r2SCAN predicts that SrMg2Ag [Cmcm] has a density of states within about 0.2 eV of the Fermi energy of 0.529 states/eV per atom.

PBEsol predicts that tetragonal Ge1 Ti2(101) surface [No. 140] (15.6 Å thick film) has a density of states within about 0.2 eV of the Fermi energy of 0.751 states/eV per atom.

HSE03 predicts that a slab cut parallel to the (100) plane of Ca2 Ge1 Ni2 (roughly 9 angstroms thick, using the ordered phase's crystallographic axes, outermost calcium atoms replaced by strontium) (remark: doubtful) has a density of states within about 0.2 eV of the Fermi energy of 0.512 states/eV per atom.

PBEsol predicts that tetragonal Cu4 Pd1 Pt5(110) surface [No. 123] (5.8 Å thick film) (remark: doubtful) has a density of states within about 0.2 eV of the Fermi energy of 1.367 states/eV per atom.

r2SCAN gives a slab cut parallel to the (100) plane of Co1 Ni1 Pt2 (~9 Å slab cut parallel to the {110} planes of the tetragonal parent structure) (remark: doubtful: the cell isn't fully relaxed) a density of states within about 0.2 eV of the Fermi energy of 0.845 states/eV per atom, a spin polarization P close to the Fermi level of -56.01 % and a maximum local spin moment of 2.284 μB.

PBEsol gives a slab cut parallel to the (110) plane of Al5 Ni1 Rh2 Ru2 (~8 Å thick, outermost Ru replaced by Cu) a density of states within about 0.2 eV of the Fermi energy of 0.409 states/eV per atom.

r2SCAN predicts that Ag3Cu7 [Pmmm] has a density of states within about 0.2 eV of the Fermi energy of 0.291 states/eV per atom.

rev-vdW-DF2 gives rhombohedral In3 Se1 [No. 166] a density of states within about 0.2 eV of the Fermi energy of 0.376 states/eV per atom and an avg. Fermi velocity v$_F$ of 9.284 10⁵ m/s.

TASK gives tetragonal Ba1 Ir2 Sn2 [No. 129] a density of states within about 0.2 eV of the Fermi energy of 0.482 states/eV per atom.

r2SCAN gives hexagonal Al1 Mg3 Pt2 Y3(10-10) surface [No. 189] (19.3 Å thick film) (remark: doubtful) a density of states within about 0.2 eV of the Fermi energy of 0.699 states/eV per atom.

r²SCAN+SOC gives the (101) surface of Ca2Rh [I4/mcm] (4.6 Å film) a density of states within about 0.2 eV of the Fermi energy of 0.600 states/eV per atom.

LDA predicts that orthorhombic Ir2 Mo1(001) surface [No. 63] (10.9 Å thick film) has a density of states within about 0.2 eV of the Fermi energy of 0.907 states/eV per atom.